## Si dangling bond with back-bonds to two Si and one Ge near the interface between SiO2 and Si0.75Ge0.25(110) pseudomorphic to Si, 0.8 Å into the Si0.75Ge0.25 from interface 2, total charge +1, reaction: Si-H + H on an anion → bare Si + H2
r2SCAN results
remark: one path at one site in one model; the H2 is bound to the site; the reactants have a lower arrangement; the same calculation in HSE06 missed its lab check
forward activation energy: 0.43 eV
energy of the final state relative to the initial state: 0.26 eV